Calculated properties

Q: What does PBEsol+DMFT at 600 K with a fixed double counting give for Co<sub>2</sub>NaS<sub>4</sub> (space group P2/m) (double counting: fixed, bands: pbesol, kelvin: 600)?
A: The percentage of magnetic-ion-derived states at the poorer edge of the DMFT gap E<sub>g</sub>, reported as 0 if E<sub>g</sub> is zero or set by a wide band is 0.00 %.

Q: What does r2SCAN+DMFT at 600 K with a fixed double counting give for C<sub>4</sub>Mn<sub>8</sub>Mo<sub>9</sub>Nb<sub>3</sub> (space group R32) (double counting: fixed, bands: r2scan, kelvin: 600)?
A: The percentage of magnetic-ion-derived states at the poorer edge of the DMFT gap E<sub>g</sub>, reported as 0 if E<sub>g</sub> is zero or set by a wide band is 0.00 %.